Simulation summary

When Ti3Cr3Ge2Si (P-62m) is calculated with r2SCAN, the bulk modulus B_0 is 128 GPa.
We ran r2SCAN on Rh4SbTe3 (Pm) and found that its bulk modulus B_0 is 114 GPa.
When TiBe3O (P3) is calculated with r2SCAN, the bulk modulus B_0 is 144 GPa.
When Sr2AgCdSnBi (P3m1) is calculated with r2SCAN, the bulk modulus B_0 is 40 GPa.
We ran r2SCAN+U on Sr2Ni2O5 (Pbam) and found that its bulk modulus B_0 is 115 GPa.
When HfN (R-3m) is calculated with r2SCAN, the bulk modulus B_0 is 276 GPa. In the lab, HfN (rock salt, Fm-3m) shows a bulk modulus of 306 GPa (from single-crystal elastic constants).
We ran r2SCAN on Zr2W3Mn (P6_3/mmc) and found that its bulk modulus B_0 is 189 GPa.
We ran r2SCAN+U+rVV10 on Co(H2PO2)Cl·H2O (Pbca) and found that its bulk modulus B_0 is 27 GPa.
When MgMnN2 (Pnma) is calculated with r2SCAN, the bulk modulus B_0 is 157 GPa.
We ran r2SCAN on La5Mn3N8 (Pmmm) and found that its bulk modulus B_0 is 148 GPa.
We ran r2SCAN+U on Cu2FeSc3O7 (R3m) and found that its bulk modulus B_0 is 167 GPa.
When Mn3Ir (I4/mmm) is calculated with r2SCAN, the bulk modulus B_0 is 133 GPa.
When LiMgZnCoMn2O8 (P2_12_12_1) is calculated with r2SCAN+U, the bulk modulus B_0 is 161 GPa.
When Co2B6O9ClF2(NO3) (R3) is calculated with r2SCAN+U+rVV10, the bulk modulus B_0 is 72 GPa.
We ran r2SCAN+rVV10 on LiCdBi (Pnma) and found that its bulk modulus B_0 is 30 GPa.
When Na3Mg2Hf2O6N (C2/m) is calculated with r2SCAN, the bulk modulus B_0 is 123 GPa.